PBE predicts that HfZrTiN3(010) surface (No. 44) (8.9 Å thick film) has a theoretical VBM–CBM gap of 0.00 eV.